First-principles data

- Hf3Ti2VN6 (P3m1, no. 156), Va_{Ti}^{0} (site 2 of 2), 48 atoms per supercell: DFT-PBEsol (remark: doubtful: the cells may differ in a second way, such as a distortion that only some of them made, so their differences needn't come from the stated change) electronic density of states near the Fermi level (within about 0.4 eV) 0.374 states/eV per atom
- CaZn3Ge2 (C2/m, no. 12): DFT (LDA) electronic density of states near the Fermi level (within about 0.4 eV) 0.247 states/eV per atom
- TiMo3Se6Te2 (Imm2), As substituting for Se (next to 3 Mo), 1 in 12: HSE06+D3(BJ) electronic density of states near the Fermi level (within about 0.4 eV) 0.387 states/eV per atom
- RuCuO4 (Pnc2, no. 30), Cu_{Ru}^{0}, 24 atoms per supercell: TM electronic density of states near the Fermi level (within about 0.4 eV) 0.625 states/eV per atom
- Na16Ba6N (Im-3m, no. 229), H_{i}^{0}, 46 atoms per supercell: SG4 electronic density of states near the Fermi level (within about 0.4 eV) 0.761 states/eV per atom
- YPd9In2 (P4/mmm, no. 123), Ag_{Pd} (site 4 of 4), site fraction 1/18: DFT-PBEsol electronic density of states near the Fermi level (within about 0.4 eV) 0.621 states/eV per atom
- B8 aluminium arsenide, Br dopant on an As site, 1-in-24 replacement: DFT-HSE06 electronic density of states near the Fermi level (within about 0.4 eV) 0.100 states/eV per atom
- Y4Pd3Cu (Pmm2, no. 25): r²SCAN+SOC electronic density of states near the Fermi level (within about 0.4 eV) 0.645 states/eV per atom
- Ir3Co (P-6m2), Al substituting for Co, 1 in 9: DFT-PBEsol electronic density of states near the Fermi level (within about 0.4 eV) 1.123 states/eV per atom, spin polarisation of the electronic states near the Fermi level -0.55 %, net spin magnetic moment per cell 13.86 μ_B, maximum spin magnetic moment on a single atom 1.634 μ_B
- MgZrGa2 (P4/mmm), Zn substituting for Ga, 1 in 16: r²SCAN+SOC electronic density of states near the Fermi level (within about 0.4 eV) 0.287 states/eV per atom
- Ba3Mg2In7 (C2/m): vdW-DF electronic density of states near the Fermi level (within about 0.4 eV) 0.463 states/eV per atom
- Y2GaSi2 (P4/mbm, no. 127), Sn_{Ga}, site fraction 1/6: DFT-r2SCAN electronic density of states near the Fermi level (within about 0.4 eV) 0.353 states/eV per atom
- Nb3Mo13 (Pm-3m, no. 221), Va_{Nb}^{0}, 32 atoms per supercell: DFT-PBEsol electronic density of states near the Fermi level (within about 0.4 eV) 0.657 states/eV per atom
- Ti6GeSi2 (P31m, no. 157), Mn_{Ti} (11-fold site), site fraction 1/18: HISS (remark: doubtful: the cells may be in different spin or electronic states, so their differences needn't come from the stated change) electronic density of states near the Fermi level (within about 0.4 eV) 0.354 states/eV per atom
- Ti3TaAl2C2 (P3m1): DFT-r2SCAN electronic density of states near the Fermi level (within about 0.4 eV) 0.351 states/eV per atom
- MgSc2Pd4Sn (R-3m, no. 166), Va_{Pd}^{0} (next to 3 Mg, 6 Pd, 4 Sc and 1 Sn), 32 atoms per supercell: DFT-r2SCAN electronic density of states near the Fermi level (within about 0.4 eV) 0.448 states/eV per atom
- Mo2C (Pbcn): DFT-r2SCAN electronic density of states near the Fermi level (within about 0.4 eV) 0.548 states/eV per atom
- A15 Nb3In, Au_{In}, 6.25% Au substitution: DFT-PBEsol electronic density of states near the Fermi level (within about 0.4 eV) 1.252 states/eV per atom
- Pt3Al (Pm-3m, no. 221): AM05 electronic density of states near the Fermi level (within about 0.4 eV) 0.617 states/eV per atom
- CaMg4Rh (Pmma), neutral Mg-on-Rh antisite, 24-atom cell: OFR2 electronic density of states near the Fermi level (within about 0.4 eV) 0.552 states/eV per atom
- Zn2Pt16Si9 (P1), far pair: DFT-HSE06 electronic density of states near the Fermi level (within about 0.4 eV) 0.184 states/eV per atom
- MnPdPt4 (C2/m, no. 12): r²SCAN+rVV10 (remark: not the ground state) electronic density of states near the Fermi level (within about 0.4 eV) 1.023 states/eV per atom, spin polarisation of the electronic states near the Fermi level 13.76 %, maximum spin magnetic moment on a single atom 4.157 μ_B, excess enthalpy over a mechanical mixture of C2/m MnPt5 and C2/m MnPd5 3.239 meV atom⁻¹
- Ag5Cu (P-3m1, no. 164), Li_{Cu}, site fraction 1/4: TM electronic density of states near the Fermi level (within about 0.4 eV) 0.257 states/eV per atom
- platinum (I4/mmm, no. 139), Au_{Pt}, site fraction 1/32: DFT-HSE06 electronic density of states near the Fermi level (within about 0.4 eV) 0.874 states/eV per atom
- Sc8As3PSe4 (R-3m, no. 166), S_{Se} (site 1 of 2), site fraction 1/8: HISS electronic density of states near the Fermi level (within about 0.4 eV) 0.315 states/eV per atom
- MgNi5Te6 (P-31m, no. 162): MVS electronic density of states near the Fermi level (within about 0.4 eV) 0.623 states/eV per atom
- γ′-TiCo3, Rh_{Co}, site fraction 1/24: DFT-r2SCAN (remark: doubtful) electronic density of states near the Fermi level (within about 0.4 eV) 0.728 states/eV per atom, spin polarisation of the electronic states near the Fermi level -86.08 %, net spin magnetic moment per cell 23.1 μ_B, maximum spin magnetic moment on a single atom 1.469 μ_B
- CaIrO4 (P21/c): r²SCAN+D3(BJ)-ATM electronic density of states near the Fermi level (within about 0.4 eV) 0.454 states/eV per atom, spin polarisation of the electronic states near the Fermi level 44.63 %, maximum spin magnetic moment on a single atom 0.419 μ_B
- Ni5GeSi (P4/mmm, no. 123), Ga_{Ge}, site fraction 1/4: MS-PBEl electronic density of states near the Fermi level (within about 0.4 eV) 0.638 states/eV per atom
- MgNiZn11 (P-1): DFT-r2SCAN (remark: doubtful: the k-mesh, or the interpolation on it, may be too coarse) electronic density of states near the Fermi level (within about 0.4 eV) 0.275 states/eV per atom
- YIr2Si2 (P4/nmm): DFT-r2SCAN electronic density of states near the Fermi level (within about 0.4 eV) 0.441 states/eV per atom
- TaVW4 (P4/mmm, no. 123), Ta_{W}^{0} (next to 4 Ta, 1 V and 9 W), 24 atoms per supercell: AM05 electronic density of states near the Fermi level (within about 0.4 eV) 0.555 states/eV per atom